Calculated properties

* SiOCH, modeled as methylated amorphous SiO2 with 2.8 Si-CH3 and 1.4 OH per nm², reaction [CO2]H* + RuO4 → [CO2]ORuO2(OH)* at a full inhibitor layer of HCOOH (bound by HCOOH + OH* → CHO2* + H2O; 1.4 per nm²), supercell area 1.45 nm², p_gas = 10 Pa: transition-state theory on HSE06-D3(BJ)//r2SCAN+rVV10 (remark: not checked against measurements; one patch of a glass that a learned potential made; the slab may have a lower form; with estimated vibrations) log10 of the net rate per site in s⁻¹, ignoring competing reactions (150 °C) -2.7, log10 of the net rate per site in s⁻¹, ignoring competing reactions (250 °C) -2.1, log10 of the net rate per site in s⁻¹, ignoring competing reactions (350 °C) -1.7
* SiF4 adsorbed on the Si/Ti-terminated Ti5Si3(0001) surface: RPBE//rev-vdW-DF2 (remark: the same calculation in rev-vdW-DF2 missed its lab check on binding energies; the program warned about an electronic state) harmonic free energy of adsorption at 10 Pa (200 °C) 0.66 eV, harmonic free energy of adsorption at 10 Pa (300 °C) 0.91 eV, harmonic free energy of adsorption at 10 Pa (400 °C) 1.16 eV
* quartz-type GeO2, substitutional B on the Ge site (B_Ge), charge 0, spin 1/2, about C1 symmetry, nucleus: O with 2 Ge at 1.74 to 1.75 Å, 2.89 Å from the atom with the most spin: DD-PBE0 on HSE06 geometries isotropic ¹⁷O hyperfine coupling a -5.67 MHz, axial ¹⁷O hyperfine coupling b (A∥ = a + 2b) -1.81 MHz, quadrupole coupling eQVzz/h of ¹⁷O -7.61 MHz, net spin on the atom (in its Voronoi cell) 0.009 electrons
* InAs (F-43m) with B on 3.12% of the In sites (5.6×10²⁰ cm⁻³), periodic array of neutral dopants, at the undoped r2SCAN+rVV10 lattice, no spin-orbit coupling: HSE06 on r2SCAN geometries (remark: this method missed its lab check) calculated change in the band gap on doping (between the host-like band edges) -0.116 eV
* tetragonal perovskite BaTiO3, substitutional Sn on the Ti site (Sn_Ti): DFT-r2SCAN (remark: the perfect host is probably unstable at 0 K; this charge state isn't settled) distance from the Sn atom to its nearest neighbour, O (charge +1) 2.04 Å, displacement of the Sn atom from the lattice site (charge +1) 0.10 Å
* tetragonal PbTiO3, substitutional Y on the Pb site (Y_Pb), μi = μi(pure element) for every species: rev-vdW-DF2 with HSE06 band edges (remark: not checked against measurements) formation energy with Fermi level in mid gap -5.73 eV, most stable charge with Fermi level in mid gap 1 e
* hydroxylated ZrO2(-111) in the monoclinic phase, with 4.5 bridging OH/nm², reaction O-H* + Ru(EtCp)2 → O-Ru(EtCp)* + EtCpH (Ru(EtCp)2 = bis(ethylcyclopentadienyl)ruthenium) at a full inhibitor layer of butanal (bound by butanal + H* → C4H9O*; 3.0 per nm²), less one molecule per cell,, supercell area 1.33 nm², p_gas = 10 Pa: transition-state theory on optB88-vdW//r2SCAN+rVV10 (remark: not checked against measurements; an unconfirmed saddle; with estimated vibrations) Arrhenius activation energy of the reaction from the adsorbed state (250 °C) 2.22 eV, log10 of the rate constant of the reaction from the adsorbed state in s⁻¹ (250 °C) -8.9, log10 of the reaction probability per collision (250 °C) -15.4
* indium zinc oxide (amorphous, 1 In per 5 Zn), H atom (neighbours Zn at 1.69 Å (which has 4 O), Zn at 1.73 Å (3 O); nearest O at 2.31 and 2.50 Å) at interstitial H (charge 0; as H on metal; nearest metals Zn at 1.7 Å, Zn at 1.7 Å, Zn at 2.4 Å, Zn at 2.7 Å and Zn at 2.8 Å): LAK on r2SCAN geometries (remark: a learned potential made the glass; this form is never the stable one in HSE06) net s spin on the atom (in its PAW sphere) 0.135 electrons
* bare (010) surface of NiSi (space group Pnma, b < a and b < c), surface Ni atom (bonded to 4 Si, and to C of the adsorbate; 0.2 Å above the adsorbate-free surface's top heavy atom) beside reacted Cr(CO)6 (split into C5CrO5 (on Ni and Si) and CO (on Ni)), adsorption density 0.89 nm⁻²: RPBE ΔSCF on r2SCAN+rVV10 geometries (remark: its lab check passed, but had no case like this; the thin slab distorts; the surface is metastable, as it has a lower form; other products may be lower) core-level Ni 2p3/2 binding-energy shift (relative to the substrate's own line) 0.01 eV
* In2O3 (amorphous), In atom (bonded to 6 O; to 5 O without the defect; 3.31 Å from the defect) at an O vacancy holding one H (charge +1; as H on metal; the missing O was bonded to 3 In; nearest metals In at 1.6 Å, In at 2.2 Å, In at 2.4 Å, In at 3.1 Å and In at 3.8 Å): HSE06 on r2SCAN geometries (remark: such values missed their lab check, which had only other elements; a learned potential made the glass; includes a lasting rearrangement of the glass) quadrupole coupling C_Q of ¹¹⁵In 158 MHz
* La replacing Hf in the TiN(001)/m-HfO2(010)/TiN(001) MIM stack, in m-HfO2, 8.3 Å from the outermost atomic plane of the electrode at interface 1, coordinated by 7 O, 9.4×10¹³ cm⁻²: DFT-r2SCAN (remark: one site in one model; not checked against measurements) formation energy at the electrode's Fermi level (against double hcp La and hcp Hf) 0.56 eV
* indium gallium oxide (amorphous, 3 In per 1 Ga), O atom (bonded to 3 In and 1 Ga at 1.86 to 2.30 Å), defect-free, melt-quenched sample 4: HSE06 on r2SCAN geometries (remark: such values missed their lab check; a learned potential made the glass) quadrupole coupling C_Q of ¹⁷O -2.30 MHz
* pristine (111) facet of Au, ordered monolayer of the carboxylic acid C5H10O2 (R-COOH → RCOO* + ½ H2, R = butyl), surface density 5.49 molecules per nm², 2 in each cell: rev-vdW-DF2 (remark: without the herringbone reconstruction) number of gauche bonds in the tails 0 per cell, mean number of bonds to the surface 2 per molecule, mean bond length from the molecule's O to the surface's Au 2.23 Å
* indium zinc oxide (amorphous, 1 In per 3 Zn), O atom (bonded to 4 Zn; 3.87 Å from the defect) at an O vacancy holding two H (charge +2; as one H on metal and a hydroxyl; the missing O was bonded to 2 In and 2 Zn; nearest metals Zn at 1.8 Å, Zn at 2.3 Å, In at 2.5 Å, In at 2.6 Å and Zn at 2.8 Å): DFT-r2SCAN (remark: not checked against measurements; a learned potential made the glass; without the cell's charged background, about 0.2 eV higher per unit of positive charge; with the core hole its sign may differ) initial-state O 1s binding-energy shift (relative to its element's mean in the defect-free film) -0.35 eV, initial-state O 1s binding-energy shift (relative to the same atom without the defect) 0.18 eV
* amorphous In-Ga-Zn oxide (In:Ga:Zn = 4:2:3), Ga atom (bonded to 4 O at 1.79 to 1.87 Å), defect-free, quenched sample 4: DFT-r2SCAN (remark: such values missed their lab check; a learned potential made the glass) quadrupole coupling C_Q of ⁷¹Ga 16.7 MHz, field-gradient asymmetry η 0.68
* second transition state in the aqueous cleavage of the Si-N bond of Si(NH2)2F-NHSiH3 (a cluster model of silicon nitride) by F⁻, 3 further explicit waters, etchant at 1 mol/L, associative path; at this point: 2 H transfers: B3LYP-D4/C-PCM Si-N distance (bond to the leaving group) 1.747 Å, magnitude of the imaginary frequency 906 cm-1
* MoO((CH3)3CN) adsorbed on Mo(110): rev-vdW-DF2 (remark: this method missed its lab check; a ligand is bound by another atom than usual) formation energy (against Mo(s), CH4(g), NH3(g), H2O(g) and H2(g)) 0.18 eV
* rearranged form of bare C54-TiSi2(001), after adsorbing 11.5 H per nm², cell area 1.57 nm²: r2SCAN+rVV10 (remark: a rebuilt layer, which a real surface needn't reach) mean Bader charge (added H bonded to 1 Si and 1 Ti) -0.67 e, mean H-Ti bond length (added H bonded to 1 Si and 1 Ti) 1.915 Å, mean H-Si bond length (added H bonded to 1 Si and 1 Ti) 1.623 Å
* the gas-phase reaction Co(acac)(CO)2 + H2 → CoH(CO)2 + Hacac, acac: acetylacetonato: transition-state theory on PBE0-D3(BJ) (remark: not checked against measurements; the saddle lies below the separated products; a ground state's spin is unsure; oxidative addition wasn't searched) log10 of the rate per molecule in s⁻¹ under 100 Pa of the co-reactant (200 °C) -6.5, log10 of the rate per molecule in s⁻¹ under 100 Pa of the co-reactant (300 °C) -3.8, log10 of the rate per molecule in s⁻¹ under 100 Pa of the co-reactant (400 °C) -2.6
* monoclinic ordered Sc0.125Al0.875N [Cm, monoclinic], substitutional Cr on the Sc site (Cr_Sc), chemically ordered alloy, elemental reservoirs (Δμi = 0 for all species): r2SCAN with HSE06 band edges (remark: not checked against measurements) formation energy with Fermi level in mid gap 2.54 eV, most stable charge with Fermi level in mid gap 1 e
* 1,2,4-triazole adsorbed on hydroxylated monoclinic HfO2(-111), with 2.3 terminal OH and 2.3 bridging OH per nm², undissociated, 0.76 molecules/nm²: ωB97M-V//r2SCAN+rVV10 (remark: not checked against measurements) adsorption energy (negative if bound) -1.70 eV
* N on O's site in amorphous In-Zn oxide (In:Zn = 1:1), at an O site originally bonded to Zn at 1.93 Å, Zn at 1.95 Å, In at 2.05 Å, Zn at 2.18 Å, Fermi level at the conduction band minimum, against ½N2 and ½O2: DD-PBE0 (remark: a learned potential made the glass; not checked against measurements, and a related check on crystals missed; one site in one model) formation energy (charge +1) 5.45 eV, formation energy (charge -1) 4.07 eV
* gas-phase dissociation RuCpEt(CO)2⁻ → RuCpEt(CO)⁻ (rearranged) + CO: ωB97M-V//ωB97X-D3(BJ) (remark: not checked against measurements) dissociation energy at 0 K 0.77 eV
* tetragonal (P42/nmc) ZrO2 co-doped with 6.25 at.% La and 6.25 at.% V (cation basis), zero pressure, one Zr28La2V2O64 SQS: r2SCAN+rVV10 effective coordination number of O 3.0, mean bond length of O 2.100 Å
* formation of GeH(OH)(GeH3)(SiH3) and SiH4 from H2O and GeH(GeH3)(SiH3)2 in aqueous solution, pure water as a continuum only, non-dissociated solutes at 1 mol/L: LC-ωPBE-D3(BJ)/SMD//B3LYP-D4 (remark: checked against only a few measurements) Gibbs energy of reaction at 25 °C 13.7 kJ/mol
* tetragonal (P42/nmc) HfO2 with Ge on 18.8% of the cation sites, stress-free, one quasi-random Hf26Ge6O64 cell: HSE06 on r2SCAN+rVV10 geometries (remark: not checked against measurements; the tetragonal cell is distorted, and is tetragonal only on average) calculated band gap (counting any defect levels) 5.42 eV
* free-standing SnO2 in the rutile structure (P42/mnm, (110) slab, thickness = 4 cation layers), ε∥ = +2% (biaxial), no surface passivation: r2SCAN+rVV10 (remark: not checked against measurements) mean bond length in cation layer 1 (counted from the surface, mean of both faces) 2.075 Å, mean bond length in cation layer 2 (counted from the surface, mean of both faces) 2.084 Å
* extra zinc atom in amorphous SiOₓ where x = 1.5, for q = 0, averaged over cells with only the lowest-energy site of each counted: DD-PBE0 on r2SCAN geometries (remark: not checked against measurements; the glass is a bond-switching model) solution energy (against a free Zn atom) 0.15 eV
* a-InGaZnO (In:Ga:Zn = 3:1:2), Ga atom (bonded to 5 O; 3.51 Å from the defect) at an O vacancy (charge +2; the missing O was bonded to 1 In, 1 Ga and 2 Zn; nearest metals Zn at 2.6 Å, Zn at 2.9 Å, Ga at 3.1 Å, In at 3.1 Å and In at 3.4 Å): DFT-r2SCAN (remark: not checked against measurements; a learned potential made the glass; includes a lasting rearrangement of the glass; without the cell's charged background, about 0.2 eV higher per unit of positive charge; with the core hole its sign may differ) initial-state Ga 1s binding-energy shift (relative to its element's mean in the defect-free film) 0.00 eV, initial-state Ga 1s binding-energy shift (relative to the same atom without the defect) 0.08 eV
* anti-aligned HfSe2 bilayer with a lateral offset midway between those of AbC AcB and AbC BaC stacking, vertical pressure Pz = 4 GPa, site labels in bottom-up order, uppercase anions: optB86b-vdW (remark: not checked against measurements; sensitive to the choice of valence shells) energy (enthalpy) relative to AbC AcB stacking 36.84 meV per unit cell, interlayer spacing between the facing atomic planes 2.826 Å
* surface-hydroxylated (0001) α-Al2O3 (areal density of bridging OH = 15.3 nm⁻²), surface O atom (bonded to H and 2 Al, and to Mo of the adsorbate; donating 2 H bonds to O; level with the adsorbate-free surface's top heavy atom; one of 2 alike) beside the adsorbed product of the step O-H* + MoOCl4 → O-MoOCl3* + HCl, adsorption density 0.73 nm⁻²: r2SCAN ΔSCF on r2SCAN+rVV10 geometries (remark: its lab check passed, but had no case like this; the product may have lower forms) core-level O 1s binding energy (from the vacuum level of the adsorbate-free surface, calibrated to one measured line) 535.95 eV, core-level O 1s binding-energy shift (relative to the substrate's own line) 1.71 eV, initial-state part of the O 1s shift (relative to the substrate's own line) 1.47 eV, final-state (screening) part of the O 1s shift (relative to the substrate's own line) 0.24 eV
* coincidence interface of Mo(001) with TiN(001), periodic interface cell with 8:9 surface cells, 45° between the lattices, TiN strain -0.7% × -0.7%: DFT-r2SCAN (remark: an idealized interface; a lower structure may exist) shortest Mo-N distance across the interface 2.03 Å, shortest Mo-Ti distance across the interface 2.56 Å